Calculated properties

Within r²SCAN+rVV10 with HSE06 band edges, orthorhombic ScAlN2(110) [wurtzite (10-10)] covered by rhombohedral Al2O3(01-12), fit 3 is found to have a valence offset (film less substrate) of -1.90 eV and a conduction offset (film less substrate) of 2.08 eV.
2L-ZrTiSe4 was studied in r²SCAN+rVV10, where its normal stiffness equals 63.8 GPa/nm, its shear stiffness equals 19.6 GPa/nm and its gap between the layers' outermost nuclei equals 3.00 Å.
a GaP0.0625As0.9375/AlP heterostructure, (001) orientation, at the in-plane lattice constant of AlP was studied in HSE06 + SOC, where its electron barrier from the first layer into the second equals -0.566 eV, its hole barrier from the first layer into the second equals 1.29 eV, its theoretical first layer's gap equals 1.53 eV and its theoretical second layer's gap equals 2.25 eV.
orthorhombic La2ZrO5 (Pnma) was studied in r2SCAN, where its bulk modulus equals 144 GPa.
the Yb–Ge(110) interface was studied in r2SCAN, where its interface energy equals -1.81 J/m².
α-CdP2(110) covered by hexagonal ZnO(11-20), fit 2 was studied in r²SCAN+rVV10 with HSE06 band edges, where its valence offset (film less substrate) equals -1.52 eV and its conduction offset (film less substrate) equals -1.11 eV.
zinc-blende BeTe(110) covered by cubic SrTiO3(110) was studied in r²SCAN+rVV10 with HSE06 band edges, where its valence offset (film less substrate) equals -3.32 eV and its conduction offset (film less substrate) equals -2.37 eV.
Within r²SCAN+rVV10, η-Ti4Cu2O is found to have a work of adhesion to Mg(0001) by r2SCAN+rVV10 of 2.75 J/m².
Ta(110) on a BaO-terminated cubic perovskite-structured BaZrO3(001) substrate was studied in r²SCAN+rVV10, where its spacing equals 2.44 Å.
orthorhombic MgB7(010) covered by half-Heusler LiZnN(110) was studied in r²SCAN+rVV10 with HSE06 band edges, where its valence offset (film less substrate) equals 0.316 eV and its conduction offset (film less substrate) equals 0.0623 eV.
Within r2SCAN, tetragonal Nb6AuIn (P4/mmm) is found to have a density of 9.94 g/cm³, an energy above competing phases of 54 meV/atom, a cohesive energy of 5.61 eV/atom and a states at Fermi level of 0.81 per eV per atom.
hexagonal AlN(10-10)/tetragonal BaAu2O4(100) was studied in r²SCAN+rVV10, where its work of separation equals 2.54 J/m², its shortest distance across equals 1.72 Å and its interface dipole equals -0.632 eV.
fcc Pt(111)/Chevrel-phase Mo3Te4(10-11) was studied in r²SCAN+rVV10, where its work of separation equals 1.81 J/m², its shortest distance across equals 2.51 Å and its contact potential equals 0.784 eV.
Within r²SCAN+rVV10, monoclinic SrAl4O7(100)/trigonal SrGeTeO6(11-20) is found to have a work of separation of 1.55 J/m², a shortest distance across of 1.85 Å and an interface dipole of -1.22 eV.
Within r²SCAN+rVV10 with HSE06 band edges, rhombohedral InBO3(10-14) covered by rhombohedral ScBO3(10-14) is found to have a valence offset (film less substrate) of -0.260 eV and a conduction offset (film less substrate) of 1.30 eV.
P63/mmc Hf(0001) on P42/nmc ZrO2(101) was studied in r²SCAN+rVV10, where its shortest distance across equals 2.09 Å and its interface dipole equals 1.07 eV.
the 1L GeSe/ZrSiSe interface was studied in r²SCAN+rVV10, where its unrelaxed work of separation equals 0.341 J/m², its spacing equals 3.25 Å, its work function of the contact equals 4.87 eV and its change of vacuum level on adding the sheet equals -0.0366 eV.
Fm-3m ZrC(100) on Pm-3m LaCd(110) was studied in r²SCAN+rVV10, where its work of separation equals 2.09 J/m², its shortest distance across equals 2.33 Å and its contact potential equals 0.749 eV.
Within r²SCAN with HSE06 band edges, the Mo3Ge–Si(111) interface is found to have an electron barrier of 0.354 eV and a hole barrier of 0.765 eV.
HfO2(010) [Pbca]/spinel ZnAl2S4(100) was studied in r²SCAN+rVV10, where its work of separation equals 1.64 J/m², its shortest distance across equals 1.75 Å and its interface dipole equals -1.55 eV.
Within HSE06 + SOC, Ge/Si0.78125Ge0.21875 on Si0.5Ge0.5(001) is found to have an electron barrier from the first layer into the second of -0.496 eV, a hole barrier from the first layer into the second of 0.685 eV, a theoretical first layer's gap of 0.681 eV and a theoretical second layer's gap of 0.870 eV.
Within r²SCAN with HSE06 band edges, the Ag–CdSe(0001) interface (remark: this method failed a lab check: a barrier's change between two contacts on one III–V crystal; this method failed a lab check: a barrier's change between two nitrides or other such compounds on Si or Ge) is found to have an electron barrier of 0.332 eV and a hole barrier of 1.08 eV. Measurements on Ag on CdSe find a Schottky barrier for electrons of 0.43 eV (300 K, vacuum cleaved, photoresponse).
Within r²SCAN+rVV10, hexagonal NbSe2(0001)/rhombohedral Sb(0001), fit 2 is found to have a work of separation of 0.454 J/m², a shortest distance across of 3.22 Å and a contact potential of 1.40 eV.
tetragonal Be2SiC2 (P4_2/nmc) was studied in r²SCAN+rVV10, where its magnetic moment equals 0.00 μB per atom.